Simulation summary

formula, space group, functional, density of states at the Fermi level [per eV per atom]
U₂Ta₃Ge₄, #62, r2SCAN meta-GGA, 0.60
Sr₂Zn₂Ga, #12, r2SCAN meta-GGA, 0.55
Eu₂SnS₄, #55, r²SCAN+rVV10, 0.65
MgHf2Au6, C2/m, r2SCAN meta-GGA, 0.31
Ti₄RuRh₃, #123, r2SCAN meta-GGA, 0.94
"silver(I,III) oxide", #131, r2SCAN meta-GGA, 0.42
Sr₂Ag₃InSn₄, #115, r2SCAN meta-GGA, 0.24
LaIrBN, #129, r2SCAN meta-GGA, 0.20
Mg₄Au₂Ga₅, #10, r2SCAN meta-GGA, 0.30
Cu₃WTe₄, #215, r²SCAN+rVV10, 0.54
Au₂BiSb, #166, r²SCAN+rVV10, 0.43
NpPd₂Au₃, #44, r2SCAN meta-GGA, 0.20
Mg₂Cu₄Ga₃, #64, r2SCAN meta-GGA, 0.33
Nd₃Zn₁₁, #71, r2SCAN meta-GGA, 0.46
Ti3Rh2Si3, Cmcm, r2SCAN meta-GGA, 0.66
TaRhPt₂, #38, r2SCAN meta-GGA, 0.31
Zr₃NiP₂, #62, r2SCAN meta-GGA, 0.56
ScCr₂B₆, #71, r2SCAN meta-GGA, 0.36
Ce2Ir3Si5, Ibam, r2SCAN meta-GGA, 0.57
LaPd₇P₂, #139, r2SCAN meta-GGA, 0.45
V₅MoCr₆, #65, r2SCAN meta-GGA, 0.85
SrZn4, Cmcm, r2SCAN meta-GGA, 0.50
BaBi₂As₂, #166, r²SCAN+rVV10, 0.29
LaRh₂AsP, #129, r2SCAN meta-GGA, 0.55
LaMgAuZn, #216, r2SCAN meta-GGA, 0.49
CaLa₂GeN, #123, r2SCAN meta-GGA, 0.44
palladium diantimonide, #205, r2SCAN meta-GGA, 0.29
Pd₆In₂H, #225, r2SCAN meta-GGA, 0.41
Ba₃YPd₂O₉, #194, r2SCAN meta-GGA, 0.47
TlU₂Se₆, #71, r²SCAN+rVV10, 0.14
La₃Ir, #62, r2SCAN meta-GGA, 0.98
VMoB3, Cmcm, r2SCAN meta-GGA, 0.34